LDA gives ordered Hg₀.₅Zn₀.₅S (space group No. 31) (remark: doubtful: it includes the strain energy of another functional's geometry) a formation enthalpy of -0.54 eV/atom. r²SCAN gives Pt6Cu8SnPb (space group P-1) a formation enthalpy of -0.15 eV/atom. PBEsol gives Co₃CsO₆ (space group No. 12) a formation enthalpy of -1.27 eV/atom. PBEsol predicts that delafossite CuGaO2 (space group R-3m) has a formation enthalpy of -1.38 eV/atom. HSE06 predicts that Hf2C (space group R-3m) (remark: doubtful: it includes the strain energy of another functional's geometry) has a formation enthalpy of -0.77 eV/atom. LDA predicts that AgCuCd₂Ti₈ (space group No. 25) (remark: doubtful: it includes the strain energy of another functional's geometry) has a formation enthalpy of -0.06 eV/atom. r²SCAN predicts that CoIrNb (space group No. 194) has a formation enthalpy of -0.38 eV/atom. AM05 gives MoSi₇C₈ (space group No. 156) (remark: doubtful: it includes the strain energy of another functional's geometry) a formation enthalpy of -0.12 eV/atom. r²SCAN predicts that Ca2MgPd2 (space group Immm) has a formation enthalpy of -0.66 eV/atom. PET-OMAD-S (machine-learned potential) predicts that AlGa₄In (space group No. 12) has a formation enthalpy of 0.06 eV/atom. r²SCAN gives VRu3Ge2 (space group P4/mmm) a formation enthalpy of -0.28 eV/atom. OFR2 gives Cs3Ag3As2 (space group R-3m) a formation enthalpy of -0.40 eV/atom.